| Formula | Space group | System | Functional | Remark | Result |
|---|---|---|---|---|---|
| TiB2 | No. 191 | vacancy-mediated migration of Cr, occupying the Ti lattice site, associated with a missing Ti atom | DFT (r2SCAN) | not checked against measurements; may not be converged with the cell's size | solute–vacancy binding energy (positive = attractive) 0.36 eV |
| NbAs | I41md | free-standing 1.73 nm thick (100) film, 10 atomic layers, 300 K, current along [001] | RPBE on rescaled r2SCAN geometries | not checked against measurements; functionals differ widely on its moments; very sensitive to the Fermi level | ballistic conductance normalised to width 2.33 G₀/nm; ballistic electrical conductance divided by cross-section area 0.103 ×10¹⁵ S/m²; ballistic G/A as a fraction of the bulk value 4.67; bulk-normalized conductivity (CRTA, same τ as bulk) 3.16; majority-spin fraction of the ballistic conductance 59 % |
| Si-Si bond breaking in SiHF-Si by HF/H3O⁺ in water, edge site, ten-atom Si cage with H termination, (100)-face cluster model | - | 3 extra explicit H2O, [preassociated etchant] = 1 M, associative mechanism | ωB97M-V/C-PCM//B3LYP-D4 | this method missed its lab check; B3LYP-D4 and ωB97M-V disagree, so the saddle may be misplaced | ΔG‡ at 25 °C (maximum rise in G from the reactants or any prior minimum) 121.9 kJ/mol; log10 of the per-bond transition state theory rate in s⁻¹ at 25 °C with 1 M preformed etchant complex -8.6 |
| aqueous cleavage of the Ge-O bond of Ge(GeH3)2(OH)-OGeH3 (a cluster model of germanium's native oxide) by HF with H3O⁺ | - | 3 additional explicit water molecules, 1 M preassociated etchant, direct pathway without adduct formation | PBE0-D3(BJ)/SMD//B3LYP-D4 | this method missed its lab check; a lower path may exist | maximum Gibbs energy rise from the reactants or any on- or off-path minimum to a later transition state at 25 °C 24.2 kJ/mol; log10 of the per-bond transition state theory rate in s⁻¹ at 25 °C with 1 M preformed etchant complex 8.6 |
| Al3Y | No. 194 | Vac_Al-N_i associate, in a hole beside the vacant site | PBEsol + defect scattering theory | not checked against measurements | isotropic average of the dilute-limit defect resistivity per at.% 61.3 μΩ cm per at.% |
| HF-adsorbed rutile GeO2(110) (surface density 2.8 HF nm⁻², no preadsorbed species) | - | 1.07 nm^2 surface supercell | RPBE//r2SCAN+rVV10 | sensitive to the slab's thickness | ΔE_vac vs. the unmodified surface (referenced to the potential deep in the slab) -0.17 eV |
| atomic C on the Si-terminated ZrSi2(021) surface | - | axes c < a < b, 1.6 C atoms/nm², most stable site | rev-vdW-DF2 | - | lowest of three vibrational eigenfrequencies with only the C atom free to move 356 cm^-1; middle of three vibrational eigenfrequencies with only the C atom free to move 372 cm^-1; highest of the three C normal-mode frequencies in a rigid host 846 cm^-1 |
| gas-phase dissociation Hf(NMe2)2⁺ → Hf(NMe2) + NMe2⁺ (rearranged) | - | - | ωB97M-V//ωB97X-D3(BJ) | not checked against measurements | ΔE of dissociation at 0 K 3.77 eV |
| reaction Ru(CH3NC(CH3)NCH2)(Me-amd)(CO)2* → Ru(Me-amd)(CO)2* + CH3NC(CH3)NCH2* on Al/Ru-terminated RuAl(110) | - | Me-amd: N,N'-dimethylacetamidinate | rev-vdW-DF2 | this method puts whole depositions too far uphill | energy of reaction with all species adsorbed separately -0.36 eV |
| thermal ALD of W on W(110) using WF6 and SiH4 | - | doses: 10 Pa for 2 s then 100 Pa for 10 s, with 5 s purges | a mean-field microkinetic model on r2SCAN+rVV10//rev-vdW-DF2 (worse than guessing on published processes) | this model missed its lab check; some by-products' volatility is assumed; self-limited growth, with solid WSi2 favoured | net W atom uptake per ALD cycle at 100 °C 0.15 atoms/nm² |
| interstitial H near the interface of Al2O3 on Si(001) | - | 7.9 Å into the Si from interface 2, the lower (001) face of Si against Al2O3, bonded to 2 Si at charge +1, bonded to 1 Si at charge -1 | HISS | one site in one model; its depth differs with its charge; the same calculation in HSE06 missed its lab check | effective correlation energy U for defect charge q = 0 -0.15 eV |
| Pd2Si | No. 189 | one He atom captured by the Si monovacancy, minimum-energy V_Si site, He neighbors: 9 Pd | DFT (r2SCAN) | - | He vibrational energy ħω (lowest of three modes, frozen host lattice) 33 meV; He LVM energy (middle of 3 modes, fixed host) 46 meV; vibrational quantum hν of He in a rigid host (stiffest of three modes) 46 meV |
| AlN | - | Pt_Al center, charge +1, spin 1, about C3v symmetry, nucleus: Pt with 4 N at 2.03 to 2.05 Å, part of the defect and with the most spin | DD-PBE0 on HSE06 geometries | - | net unpaired spin inside the atomic Voronoi polyhedron 0.899 electrons |
| gaseous NbH(CO)4 | - | - | ωB97M-V//ωB97X-D3(BJ) | - | ΔE(singlet → triplet) 25.7 kJ/mol |
| indium zinc oxide (amorphous, 2 In per 1 Zn) | - | O atom (neighbours Zn at 1.97 Å (which has 4 O), Zn at 1.98 Å (4 O), In at 2.06 Å (4 O), In at 2.35 Å (6 O)), quenched sample no. 5, free of defects, convolved with a 1 eV broadening function, energies calibrated on the observed peak of ZnO | r2SCAN with a full core hole | such values missed their lab check; a learned potential made the glass | rising-edge energy at 0.25 Mb in the O K-edge absorption spectrum 531.27 eV; E_centroid (O K-edge XAS, 528–548 eV) 538.58 eV; O K-edge NEXAFS peak position (1st of 3) 535.5 eV; E_peak (O K-edge XAS, 2nd of 3 peaks) 539.0 eV; O K-edge absorption peak energy (3rd of 3 peaks) 541.3 eV |
| zinc-blende Ge0.5Si0.5 | No. 216 | Zr_Ge center, ordered host, charge-neutral defect with zirconium relaxed off-center | PBEsol (partly with r2SCAN force constants) + T-matrix | not checked against measurements; from a small supercell, whose images affect the defect strongly; the real, disordered material conducts heat much less well | ν_res, lowest resonant scattering frequency of phonons, sharp or broad, from phase shifts 2.1 THz |